DFT results

formula, symmetry, case, functional, remark, highest optical phonon frequency at Γ [cm^-1]
HgZn3Se2Te2, P3m1, -, Stillinger-Weber (force field), without LO-TO splitting, 316
TiCr5, C2/m, -1.6% biaxial strain in the (010) plane, hybrid DFT (HSE06), without LO-TO splitting, 388
cubic Cr1 Mn2 Ni1, "Fm-3m, cubic", +1.2% biaxial strain in the (001) plane, MEAM (force field), without LO-TO splitting, 270
trigonal ordered Sn0.5Ge0.5, "P3m1, trigonal", -, GFN1-xTB (tight binding), without LO-TO splitting, 240
trigonal ordered Ga0.25Al0.75As0.75Sb0.25, "P3m1, trigonal", -, optB88-vdW, without LO-TO splitting, 357
L10 VPt, -, +2% uniaxial strain along [001], PET-OMat-S (machine-learned potential), without LO-TO splitting, 210
monoclinic sulphur trioxide (SO3), "P21/c, monoclinic", +2% biaxial strain in the (010) plane, rVV10, without LO-TO splitting, 1427
trigonal S4 Se4 Sn3 Zr1, "P3m1, trigonal", -, r²SCAN+D3(BJ), without LO-TO splitting, 336
rhombohedral Cd7 Se6 Te1, "R3m, rhombohedral", -, DFT (r2SCAN), without LO-TO splitting, 199
BaAuO2, P63/mmc, +2.25% shear strain between [0001] and [11-20], DFT (PBEsol), without LO-TO splitting, 692
rhombohedral ordered Hg0.4Zn0.6S0.4Te0.6, "R3m, rhombohedral", +1% biaxial strain in the (10-10) plane, Stillinger-Weber (force field), without LO-TO splitting, 400
tetragonal Ge2 Mo2 Ta1 Ti1, "P4mm, tetragonal", -, SevenNet-0 (machine-learned potential), without LO-TO splitting, 227
tetragonal Al3 Pt4 W1, "P4/mmm, tetragonal", -, DFT (PBEsol), without LO-TO splitting, 353
trigonal As2 Co1 O6, "P-31m, trigonal", -, PET-OMat-S (machine-learned potential), not the ground state; without LO-TO splitting, 694
orthorhombic Au1 Pt1 Ru1 V1, "Pmmm, orthorhombic", +3% biaxial strain in the (100) plane, DFT (PBEsol), without LO-TO splitting, 214
orthorhombic Bi1 Fe2 O8 Sb1, "Immm, orthorhombic", "+2.4% uniaxial strain along [100], other dimensions held", hybrid DFT (HSE06), without LO-TO splitting, 720
B3N2As, I-4m2, at 7.5 GPa, DFT (r2SCAN), without LO-TO splitting, 1034
tetragonal Ca1 Ni2 Ti1, "P4/mmm, tetragonal", -, DFT (PBEsol), without LO-TO splitting, 261
trigonal C3 Si2 Sn3, "P3m1, trigonal", -, hybrid DFT (HSE06), without LO-TO splitting, 655
trigonal Ag1 As2 Cd1 La1, "P3m1, trigonal", on the lattice of LaAgCdP2, DFT (PBEsol), without LO-TO splitting, 202
monoclinic Br2 I4 Rb2 Th1, "C2/m, monoclinic", -, DFT (r2SCAN), without LO-TO splitting, 188
orthorhombic N2 Sc1 Y1, "Cmmm, orthorhombic", -, PET-OMAD-S (machine-learned potential), without LO-TO splitting, 561
tetragonal Nb1 O5 V1, "P4/nmm, tetragonal", -, r²SCAN+D3(BJ), without LO-TO splitting, 976
orthorhombic Ca3 O4 Zn1, "Cmmm, orthorhombic", -, DFT (PBEsol), without LO-TO splitting, 513
trigonal C1 Ge4 Si3, "P3m1, trigonal", -, GFN1-xTB (tight binding), without LO-TO splitting, 505
InBiTa2O8, P-1, +0.8% biaxial strain in the (001) plane, hybrid DFT (HSE06), without LO-TO splitting, 889
PtPd2, P-3m1, +2% biaxial strain in the (0001) plane, HSE12s, without LO-TO splitting, 195
monoclinic Ag1 Cs1 K1 Sb1, "P21/m, monoclinic", "-3.6% biaxial strain in the (001) plane, other dimensions held", hybrid DFT (HSE06), without LO-TO splitting, 198
tetragonal Cu1 P1 S3, "P42/mnm, tetragonal", at 8 GPa, r²SCAN+D4, without LO-TO splitting, 602
orthorhombic Al2 Co3 Ge2, "Immm, orthorhombic", on the lattice of Co3Ga2Ge2, PET-OMat-S (machine-learned potential), without LO-TO splitting, 355
CsC2O2, C2/m, +2.4% uniaxial strain along [010], DFT (r2SCAN), without LO-TO splitting, 1787
Hg3As2I2, C2/m, at 1 GPa, r²SCAN+D3(BJ), without LO-TO splitting, 229